Calculated properties

Formula & System & Functional & Remark & Result \\
\hline
a free-standing (001) film of 6 cation layers cut from tetragonal (P42/nmc) ZrO2 & indexed on a 3.6 × 3.6 × 5.2 Å cell, with 2 × (O replaced by NH) on each face per 26 Å² cell & LDA on r2SCAN+rVV10 geometries & not checked against measurements; the bare film is only metastable & reaction energy ΔE per replacement of O with NH on the pristine film, consuming NH$_{3}$ and releasing H$_{2}$O (negative if favourable) 0.999 eV \\
unsupported (100) nanosheet comprising 6 cationic layers of orthorhombic Pca21-Hf$_{0.5}$Zr$_{0.5}$O$_{2}$ & [001] polar axis, Hf and Zr on alternating atomic planes, H$_{2}$O adsorbed on both surfaces at 1 per 26 Å² each & r2SCAN+rVV10 & this method missed its lab check; the bare film is only metastable & total-energy change on adsorption per H$_{2}$O added to the pristine slab (negative if stabilizing) -2.094 eV \\
unsupported (010) nanosheet comprising 6 cationic layers of orthorhombic Pca21-HfO$_{2}$ & polar axis along c, 2 O replaced by NH on each surface per 26 Å² cell & HSE06 on r2SCAN+rVV10 geometries & not checked against measurements; the bare film is only metastable & reaction energy ΔE per replacement of O with NH on the pristine film, consuming NH$_{3}$ and releasing H$_{2}$O (negative if favourable) 0.804 eV \\